compound & space group & system & method & formation energy [eV] \\
\hline
GaAl(BO$_{3}$)$_{2}$ & R$\bar{3}$ & neutral O monovacancy (V$_{O}$), O-rich growth conditions & DFT-r2SCAN & 6.59 \\
Y$_{4}$HfNb$_{2}$O$_{12}$ & C2/m & neutral Nb monovacancy (V$_{Nb}$), Nb-rich growth conditions & DFT-r2SCAN & 3.17 \\
MgNi$_{2}$O$_{3}$ & P4/mmm & neutral Ni monovacancy (V$_{Ni}$), Ni-rich growth conditions & r2SCAN+U & 3.73 \\
CaY$_{7}$Ag$_{2}$Si$_{6}$As$_{4}$ & R3m & neutral Y monovacancy (V$_{Y}$), Y-rich growth conditions & DFT-r2SCAN & 4.54 \\
columbite NiNb$_{2}$O$_{6}$ & - & neutral O monovacancy (V$_{O}$), O-rich growth conditions & DFT-r2SCAN & 5.46 \\
SrPbSe2 & R-3m & neutral Pb vacancy, Pb-rich & r2SCAN+rVV10 & 3.11 \\
HfAl$_{8}$C$_{7}$ & R$\bar{3}$m & neutral Al monovacancy (V$_{Al}$), Al-rich growth conditions & DFT-r2SCAN & 4.73 \\
Heusler Ru2TiAl & Fm-3m & neutral Ru vacancy, Ru-rich & DFT-r2SCAN & 2.39 \\
Li2TiN2 & P-3m1 & neutral N vacancy, N-rich & r2SCAN+D4 & 3.32 \\
MnNb3O6 & P6322 & neutral O vacancy, O-rich & DFT-r2SCAN & 5.25 \\
Sb$_{7}$O$_{6}$F$_{3}$ & R3m & neutral Sb monovacancy (V$_{Sb}$), Sb-rich growth conditions & r2SCAN+rVV10 & 0.64 \\
CaSn$_{2}$Te$_{3}$ & I4/mmm & neutral Ca monovacancy (V$_{Ca}$), Ca-rich growth conditions & DFT-r2SCAN & 3.59 \\